Calculations on a (100) film of BaPt4Si4 (about 13 Å thick (on the ordered crystal's own axes)) with DFT-r2SCAN yield a work function of 4.21 eV.
Calculations on the (001) surface of SrPtH4 in Immm, orthorhombic (film 14.0 angstroms in thickness) with HSEsol yield a calculated band gap of 2.63 eV.
Calculations on GaAl2PSb2 in Cm, monoclinic with DFT (LDA) yield a hole mass (harmonic mean over directions) of 0.160 m_e.
Calculations on a neutral In vacancy (site 5 of 6) in In6GaAlP8 in R3m (48-atom cell) with DFT (LDA) yield a calculated gap between filled and empty levels of 0.000 eV.
Calculations on a neutral In vacancy (11-fold site) in BaPt4In6 in P-6m2, hexagonal (33-atom simulation cell) with DFT-r2SCAN yield a mean outward shift of the defect site's first shell of neighbours of -0.042 Å and a largest shift of a host atom of 0.179 Å.
Calculations on 2H-NbS2 in P63/mmc with BEEF-vdW yield a density of states within about 0.4 eV of the Fermi level of 0.733 states/eV per atom.
Calculations on a (11-20) film of Pt2ZnGe2 (thickness: approx. 9 Å, indexing: ordered cell, substitution: Ni for outermost Pt) with DFT-r2SCAN yield a work function of 4.51 eV.
With r2SCAN+D3(BJ)-ATM, we obtain for neutral antisite Y on the Sc sublattice in YSc2GaN in P4/mmm, tetragonal (30-atom simulation cell) a density of states within about 0.4 eV of the Fermi level of 0.434 states/eV per atom.
With DFT-r2SCAN, we obtain for the (110) surface of ordered Mg0.5Zn0.5Zr2 in P4/mmm, tetragonal (film 6.6 angstroms in thickness) a surface energy of 1.63 J/m2.
With BEEF-vdW, we obtain for a (010) film of Sc3RhGaAl2Sn2 (about 12 Å thick ({10-10} on the underlying hexagonal axes)) a work function of 3.92 eV.
Calculations on substitutional Ni on the Co site in D019 WCo3 (substituted fraction x = 1/18) with DFT-PBEsol yield a substitution energy of 0.04 eV.
Calculations on the (110) surface of Hf4MnRh3 in P4/mmm, tetragonal (film 11.4 angstroms in thickness) with DFT-r2SCAN yield a work function of 4.20 eV.
Calculations on Ta5Al6 in Cmmm, orthorhombic with DFT-PBEsol yield a volume of 16.3 Å³/atom.
Calculations on substitutional Cl on the S site (next to 2 Cu) in CsCuBi2S4 in Cmcm, orthorhombic (with 12.5% chlorine) with r2SCAN+rVV10 (remark: doubtful: the moment doesn't fit the electron count, so bands are partly filled on this k-mesh) yield a net spin moment of the cell of 0.837 μB and a largest spin moment on one atom of 0.183 μB.
With MVS, we obtain for Nb2FeGa3 in P6_3/mmc, hexagonal a density of states within about 0.4 eV of the Fermi level of 0.596 states/eV per atom, a spin polarisation near the Fermi level of -45.88 % and a largest spin moment on one atom of 2.362 μB.
Calculations on substitutional Mo on the Bi site in BaBi2O6 in Fddd, orthorhombic (substituted fraction x = 1/8) with r2SCAN+rVV10+SOC (remark: doubtful: it includes the strain energy of another functional's geometry) yield a substitution energy of -4.86 eV.
With DFT-r2SCAN, we obtain for the (11-20) surface of BaIrNiZn in R3m (8.5 Å film) a mean distance to the nearest neighbour of 2.557 Å, a distance between the film's outermost nuclei of 7.186 Å and a shortest distance between two atoms of 2.344 Å.
Calculations on the (101) surface of ordered Ta0.5Nb0.5C in I4_1/amd, tetragonal (film 11.9 angstroms in thickness) with DFT-r2SCAN yield a work function of 3.67 eV.
Calculations on the (0001) surface of TaCo2Ni in R-3m (18.5 Å film) with DFT-r2SCAN yield a density of states within about 0.2 eV of the Fermi level of 0.544 states/eV per atom, a spin polarisation near the Fermi level of -65.15 % and a largest spin moment on one atom of 1.179 μB.
Calculations on Pd2AgGa in P4/mmm, tetragonal with PET-OMat-S (machine-learned potential) yield an elastic constant C44 of 55.62 GPa, a Poisson's ratio (Hill average) of 0.351, a longitudinal speed of sound in a polycrystal of 4.135 km/s, a transverse speed of sound in a polycrystal of 1.983 km/s and an elastic Debye temperature of 265.1 K.
With optB88-vdW, we obtain for the (11-20) surface of Pt2CuZn in R-3m, rhombohedral (film 8.3 angstroms in thickness) a density of states within about 0.2 eV of the Fermi level of 0.541 states/eV per atom.
With DFT-PBEsol, we obtain for the (110) surface of FeCo2Pt3Ni2 in P4mm, tetragonal (film 3.8 angstroms in thickness) a surface energy of 2.44 J/m2.
With DFT-r2SCAN, we obtain for substitutional C on the N site (site 5 of 7) in Hf5ZrVN7 in R3m, rhombohedral (with 14.3% carbon) (remark: not the ground state; doubtful) a density of states within about 0.4 eV of the Fermi level of 0.392 states/eV per atom.
With AM05, we obtain for a neutral Sn interstitial in AgAuSn in F-43m, cubic (24-atom supercell, referenced to the pure elements) (remark: doubtful: it includes the strain energy of another functional's geometry) a formation energy of 0.46 eV.